| crystal | system | theory | remark | equilibrium adlayer density at 200 °C in 10 Pa NH$_3$ [per nm²] | equilibrium adlayer density at 300 °C in 10 Pa NH$_3$ [per nm²] | equilibrium adlayer density at 400 °C in 10 Pa NH$_3$ [per nm²] |
|---|---|---|---|---|---|---|
| Ir(100) slab with a NH$_3$ adsorbate layer | in-plane cell area 1.19 nm² | harmonic free energies on rev-vdW-DF2 | rough, and ignores reactions | 0.8 | 0.8 | 0.0 |
| Rh(100) slab with a NH$_3$ adsorbate layer | in-plane cell area 1.16 nm² | harmonic free energies on rev-vdW-DF2 | rough, and ignores reactions | 0.9 | 0.0 | 0.0 |